Computed values

When Zn2Mg3O5 (R-3m, rhombohedral) (at 2 GPa) is calculated with DFT (PBEsol), the frequency of the lowest Γ-point optical mode (negative values denote imaginary frequencies) is 94.33 cm-1, the lattice thermal conductivity (κxx + κyy + κzz)/3 at 300 K is 10.60 W/(m·K), the phonon thermal conductivity κph in the plane normal to c at 300 K is 12.38 W/(m·K), the c-axis κ_lat at 300 K is 7.043 W/(m·K) and the directionally averaged lattice thermal conductivity at 300 K without isotope scattering is 10.90 W/(m·K).
We ran DFT (PBEsol) on Zr3GeO8 (P-43m, cubic) and found that its frequency of the lowest Γ-point optical mode (negative values denote imaginary frequencies) is 149.8 cm-1.
When Ga3AlP2Bi2 (P3m1, trigonal) is calculated with PET-MAD-S 1.6 (machine-learned potential), the frequency of the lowest Γ-point optical mode (negative values denote imaginary frequencies) is 32.18 cm-1.
We ran HSE06+D3 on NaH2N (P-421m) (-1.5% biaxial strain in the (001) plane) and found that its frequency of the lowest Γ-point optical mode (negative values denote imaginary frequencies) is 142.4 cm-1.
We ran PBEsol+D3(BJ) on IrSr2H5 (I4mm, tetragonal) (+3.6% strain along the [001] axis, no transverse cell relaxation) and found that its frequency of the lowest Γ-point optical mode (negative values denote imaginary frequencies) is 115.1 cm-1.
We ran rev-vdW-DF2 on Sb2S2Se (R-3m, rhombohedral) and found that its frequency of the lowest Γ-point optical mode (negative values denote imaginary frequencies) is 56.52 cm-1.
We ran r²SCAN+D3(BJ)-ATM on Sr3Sc2O5Se (P4/mmm) and found that its frequency of the lowest Γ-point optical mode (negative values denote imaginary frequencies) is 33.52 cm-1, its one-third of the trace of the high-frequency dielectric tensor is 4.365, its static refractive index n(0) averaged over directions is 2.089 and its extraordinary minus ordinary refractive index is -0.006.
When Ca2Cu2SiGe (P-6m2) (on the lattice of Ca2Zn2SiGe) is calculated with PET-OMAD-S (machine-learned potential), the frequency of the lowest Γ-point optical mode (negative values denote imaginary frequencies) is 78.01 cm-1.